Simulation summary

Crystal & Case & Method & Remark & Result \\
\hline
Σ5 (310)[001] symmetric tilt GB in CsCl-type RuAl with Mg on Al sites & 1.18 solute atoms per nm² & LAK + Landauer transport & the same calculation in r2SCAN missed its lab check on pure metals' clean boundaries; may not be converged & solute contribution to the specific grain boundary resistance 0.040 fΩ m²; ASR (area-specific resistance) 2.61 fΩ m²; electron reflection coefficient R (mean) 77.2 %; ballistic Landauer conductance per unit area 0.2961 ×10¹⁵ S/m² \\
Ag at the Σ7 (111) twist grain boundary in fcc Cu & substituting for Cu, 0.86 solute atoms per nm² & r2SCAN + Landauer transport & this method missed its lab check on pure metals' clean boundaries; the solute changed the boundary's structure; may not be converged & solute contribution to the specific grain boundary resistance 0.002 fΩ m²; ASR (area-specific resistance) 0.105 fΩ m²; electron reflection coefficient R (mean) 10.5 %; ballistic Landauer conductance per unit area 0.9981 ×10¹⁵ S/m² \\
Ta at the Σ5 (210)[001] symmetric tilt grain boundary in bcc Mo & substituting for Mo, 1.13 solute atoms per nm² & r2SCAN + Landauer transport & this method missed its lab check on pure metals' clean boundaries; may not be converged & solute contribution to the specific grain boundary resistance -0.004 fΩ m²; ASR (area-specific resistance) 0.942 fΩ m²; electron reflection coefficient R (mean) 53.3 %; ballistic Landauer conductance per unit area 0.5659 ×10¹⁵ S/m² \\
Cu at the Σ11 (113)[1$\bar{1}$0] STGB in fcc Rh & substituting for Rh, 1.19 solute atoms per nm² & PBEsol + Landauer transport & the same calculation in r2SCAN missed its lab check on pure metals' clean boundaries; may not be converged & solute contribution to the specific grain boundary resistance 0.037 fΩ m²; ASR (area-specific resistance) 0.238 fΩ m²; electron reflection coefficient R (mean) 35.9 %; ballistic Landauer conductance per unit area 1.506 ×10¹⁵ S/m² \\
interstitial C atom at the asymmetric 53° (12 -10 -2 3)/(-4 -6 10 13) GB in hcp Ru & site ranked 64 of 123 from the most stable by a learned potential, 0.77 solute atoms per nm² & r2SCAN + Landauer transport & this method missed its lab check on pure metals' clean boundaries & solute contribution to the specific grain boundary resistance 0.021 fΩ m²; ASR (area-specific resistance) 0.808 fΩ m²; mean electron reflection probability for incidence from the (12 -10 -2 3) grain 52.6 %; mean electron reflection probability for incidence from the (-4 -6 10 13) grain 59.7 %; ballistic Landauer conductance per unit area 0.6953 ×10¹⁵ S/m² \\
interstitial H at the Σ5 (310)[001] symmetric tilt grain boundary in fluorite CoSi2 & 1.12 solute atoms per nm² & LAK + Landauer transport & the same calculation in r2SCAN missed its lab check on pure metals' clean boundaries; a lower structure may exist; may not be converged & solute contribution to the specific grain boundary resistance 0.17 fΩ m²; ASR (area-specific resistance) 2.64 fΩ m²; electron reflection coefficient R (mean) 67.5 %; ballistic Landauer conductance per unit area 0.2558 ×10¹⁵ S/m² \\
B at the Σ3 (111)[1-10] symmetric tilt grain boundary in bcc W & interstitial, 5.75 solute atoms per nm² & PBEsol + SOC + Landauer transport & the same calculation in r2SCAN missed its lab check on pure metals' clean boundaries; may not be converged & solute contribution to the specific grain boundary resistance 0.37 fΩ m²; ASR (area-specific resistance) 1.81 fΩ m²; electron reflection coefficient R (mean) 59.0 %; ballistic Landauer conductance per unit area 0.3253 ×10¹⁵ S/m² \\
P substituting for Ni at the Σ3 (112)[1$\bar{1}$0] symmetric tilt grain boundary in CsCl-type NiAl & 1.24 solute atoms per nm² & PBEsol + Landauer transport & the same calculation in r2SCAN missed its lab check on pure metals' clean boundaries; may not be converged & solute contribution to the specific grain boundary resistance 0.18 fΩ m²; ASR (area-specific resistance) 0.461 fΩ m²; electron reflection coefficient R (mean) 32.6 %; ballistic Landauer conductance per unit area 0.7081 ×10¹⁵ S/m² \\
P substituting for Al at the Σ3 (112)[1-10] symmetric tilt grain boundary in L12 Al3Sc & 1.22 solute atoms per nm² & LAK + Landauer transport & the same calculation in r2SCAN missed its lab check on pure metals' clean boundaries; may not be converged & solute contribution to the specific grain boundary resistance 0 fΩ m²; ASR (area-specific resistance) 1.77 fΩ m²; electron reflection coefficient R (mean) 49.9 %; ballistic Landauer conductance per unit area 0.2813 ×10¹⁵ S/m² \\
chlorine incorporated on the molybdenum sublattice at the [1$\bar{1}$0]-axis (112) symmetric tilt grain boundary of C11b-phase MoSi$_2$ & 4.89 solute atoms per nm² & PBEsol + Landauer transport & the same calculation in r2SCAN missed its lab check on pure metals' clean boundaries; the solute changed the boundary's structure; may not be converged; sensitive to the cell, as the crystal has few channels & solute contribution to the specific grain boundary resistance 43.1 fΩ m²; ASR (area-specific resistance) 56.8 fΩ m²; electron reflection coefficient R (mean) 89.1 %; ballistic Landauer conductance per unit area 0.01570 ×10¹⁵ S/m² \\
Ag substituting for Si at the (011) twin boundary in C54 TiSi2 & 3.53 solute atoms per nm², with a the shortest axis and c the longest & LAK + Landauer transport & the same calculation in r2SCAN missed its lab check on pure metals' clean boundaries; may not be converged & solute contribution to the specific grain boundary resistance 1.05 fΩ m²; ASR (area-specific resistance) 1.87 fΩ m²; electron reflection coefficient R (mean) 53.5 %; ballistic Landauer conductance per unit area 0.2862 ×10¹⁵ S/m² \\
Cu at the Σ3 (111)[1-10] symmetric tilt grain boundary (coherent twin) in fcc Ir & substituting for Ir, 3.12 solute atoms per nm² & PBEsol + SOC + Landauer transport & the same calculation in r2SCAN missed its lab check on pure metals' clean boundaries; may not be converged & solute contribution to the specific grain boundary resistance 0.211 fΩ m²; ASR (area-specific resistance) 0.349 fΩ m²; electron reflection coefficient R (mean) 38.7 %; ballistic Landauer conductance per unit area 1.110 ×10¹⁵ S/m² \\